Crystal & Space group & Method & Result \\
\hline
BaF$_3$ & Pmmn, no. 59 & r2SCAN with spin–orbit coupling & MAE per unit volume 0.036 MJ/m³; E$_{MCA}$ 0.0074 meV per magnetic atom \\
K$_2$TlVSe$_4$ & I$\bar{4}$2m, no. 121 & r2SCAN with spin–orbit coupling & r2SCAN+SOC band gap 1.42 eV \\
Cs$_3$YTh$_2$S$_6$ & C2/m, no. 12 & r2SCAN+rVV10 & L* (CIELAB colour) 39; color coordinate a* 7; yellowness (b*) -1; C* 7 \\
LaY$_2$Ni$_9$ & R$\bar{3}$m, no. 166 & r²SCAN & principal EFG component V$_{zz}$ at the La site 10.7 ×10²¹ V/m²; η$_Q$(La) 0.00; magnitude of the La quadrupole coupling constant 53.3 MHz; highest NQR transition frequency for La 11.4 MHz; principal EFG component V$_{zz}$ at the Y site 1.36 ×10²¹ V/m²; η$_Q$(Y) 0.00 \\
Ba$_3$ScMo$_2$O$_9$ & Cm, no. 8 & r2SCAN+U shifted to the HSE06 gap & long-wavelength limit of the optical refractive index n$_∞$ 2.51; optical dielectric constant 6.32; RI at 589 nm 1.45; long-wavelength Δn 0.096; birefringence at 589 nm 0.755; direct absorption edge (α = 1 μm⁻¹) 1.71 eV \\
Ca$_2$AlVO$_5$ & Cm, no. 8 & r2SCAN+U & m$_h$* (4° from c*) 2.3 m_e; hole effective mass at 4° from the a axis 4.0 m_e \\
SnCl4·5H2O & C2/c & r2SCAN+rVV10 & average Bader volume of Sn 11.6 Å^3; average Bader volume of O 16.7 Å^3; average Bader volume of H 1.8 Å^3; average Bader volume of Cl 32.2 Å^3 \\
Mg2Rh3Al5 & C2/c & r²SCAN & NN Rh–Al separation 2.50 angstrom; NN Mg–Al separation 2.77 angstrom \\
Ti6Ga2As & P-62m & r²SCAN & 450 nm reflectance 47 %; 550 nm reflectance 43 %; 633 nm reflectance 52 %; 650 nm reflectance 52 % \\
KGdMgSe$_3$ & Cmcm, no. 63 & HSE & theoretical bandgap energy 3.24 eV \\
W$_3$FeB$_4$ & Pmm2, no. 25 & r²SCAN & number of 5d electrons per tungsten atom in filled states 5.0; normalized first moment of the occupied W 5d projected density of states about E$_F$ -4.26 eV; number of 3d electrons per iron atom in filled states 6.6; normalized first moment of the occupied Fe 3d projected density of states about E$_F$ -3.35 eV; number of 2p electrons per boron atom in filled states 2.6; normalized first moment of the occupied B 2p projected density of states about E$_F$ -5.98 eV \\
Ta$_2$MoZn & P4/mmm, no. 123 & r²SCAN & enthalpy of formation -0.10 eV/atom \\